Simulation summary

PbGeSi$_{14}$C$_4$ in P1, triclinic by r2SCAN → theoretical bandgap 0.0 eV
WC-type ZrSe, (11-20) face, 5.3 Å slab by r2SCAN → surface energy σ 1.4 J m⁻²
BiRh$_2$Te$_3$ in P1, triclinic by r2SCAN → unit-cell parameter a 9.692 angstrom, lattice constant b 9.692 angstrom, cell length c 9.690 angstrom
ZnTi$_2$N MAX phase, Au$_\text{Ti}$, 1/16 substitution by SOGGA11 (remark: doubtful: it includes the strain energy of another functional's geometry) → substitutional energy 2.7 eV
NbTaHf$_2$Ge$_2$ in Immm, orthorhombic by HSE03 → theoretical bandgap 0.0 eV
VPtSSe3 in Cm, sheet, 2 layers by rVV10 → average distance from each atom to its closest neighbor 2.444 angstrom, vertical height h between the lowest and highest atoms 9.045 angstrom, average spacing between neighboring layers 5.701 angstrom
Sc6ZrS8 in Fm-3m, neutral Sc vacancy, 30-atom cell, from the pure elements by r2SCAN+SOC (remark: doubtful: it includes the strain energy of another functional's geometry) → E$_f$ 1.7 eV
Zr$_5$C$_4$N in Immm, orthorhombic, N$_\text{C}^{×}$ (site 1 of 2), 30-atom supercell, referenced to the pure elements by r2SCAN+SOC (remark: doubtful: it includes the strain energy of another functional's geometry) → E$_f$ -2.0 eV
A15 Nb3Pt in Pm-3n, Pb substituting for Nb, 16.7% Pb by r2SCAN+SOC → DOS near E$_F$ (about ±0.4 eV) 0.807 states/eV per atom
Ag$_3$CuCa$_4$Te$_4$F$_4$ in I-42m, tetragonal by SOGGA (remark: doubtful) → hole effective mass (harmonic mean over directions) 0.420 m₀
Pt$_5$TiP in P4/mmm, tetragonal, Zr$_\text{Ti}$, 1/4 substitution by r2SCAN → unit-cell parameter a 3.951 angstrom, cell length c 6.896 angstrom, doped-site bond distance d$_{avg}$, averaged over the 12 nearest neighbours 2.833 angstrom, relative change in volume per atom 1.181 %
SnGe3SeTe3 in Cm, neutral Te-on-Se antisite, 48-atom cell by HSEsol → theoretical largest gap near E$_F$ 0.475 eV, theoretical electronic gap between occupied and empty levels 0.475 eV
Y$_6$Si$_2$PTe$_3$ in C2/m, monoclinic, V$_\text{Te}^{×}$ (site 1 of 2), 36-atom supercell, referenced to the pure elements by PBEsol → E$_f$ 3.8 eV
RhLiRb$_2$Br$_6$ in P-3m1, trigonal, (11-20) face, 10.9 Å slab by HISS → valence band maximum below the vacuum level 7.4 eV
TlPbRbBr$_6$ in P312, trigonal, (11-20) face, 7.5 Å slab by r2SCAN → theoretical direct band gap 2.176 eV
Pd$_{14}$MnNb in P4/mmm, tetragonal, V$_\text{Pd}^{×}$ (site 2 of 5), 32 atoms per supercell by r2SCAN+rVV10 → DOS near E$_F$ (about ±0.4 eV) 0.954 states/eV per atom, degree of spin polarisation around E$_F$ -7.00 %, total spin magnetic moment of the cell 10.08 μB, max. atomic spin moment m$_s$ 4.231 μB